Compound; Symmetry; System; Theory; Remark; Result; experiment
YPdP; P6_3/mmc; -; PET-OMat-S (machine-learned potential); -; volume 19.0 Å3/atom; -
BaSr2O3; Immm; -; Hartree-Fock+SOC; without LO-TO splitting; highest phonon wavenumber at q = 0 (without LO–TO splitting) 371 cm^-1; -
MnCo; Pm-3m; -; MACE-MPA-0 (machine-learned potential); -; volume 11.9 Å3/atom; -
TiRh2Al3; P4/mmm; -; optB88-vdW; -; volume 14.4 Å3/atom; -
Mg3Ca; Pm-3m; cell parameters taken from Mg3Y; r2SCAN meta-GGA; -; "⟨d_NN⟩ 3.299 Å; mean Ca-site bond distance (CN = 12) 3.299 Å"; -
ZrRu2Si; Fm-3m; -; HSE06 hybrid DFT; -; calculated energy gap 0.89 eV; -
ordered Ti1.5Hf0.5Cu; P4/mmm; -; GGA-PBEsol; -; lowest optical phonon frequency at Γ (imaginary shown as negative) 88.23 cm^-1; -
MoCuAl; P4/nmm; -; r2SCAN meta-GGA; -; volume 14.0 Å3/atom; -
BaSrAu4O4; I-4m2; -; DD-RSH-CAM; -; calculated energy gap 3.29 eV; -
face-centered tetragonal indium; -; (100)-plane biaxial strain: +3%; r²SCAN+SOC; -; calculated energy gap 0.00 eV; unstrained In (I4/mmm): band gap 0 eV (a metal, no gap)
ordered In0.25Al0.75As; Pmm2; -; HSE06 hybrid DFT; -; calculated smallest valence-to-conduction band gap at the same k-point 2.023 eV; -
KAlSi; P63/mmc; -; revPBE0; -; calculated smallest valence-to-conduction band gap at the same k-point 1.993 eV; -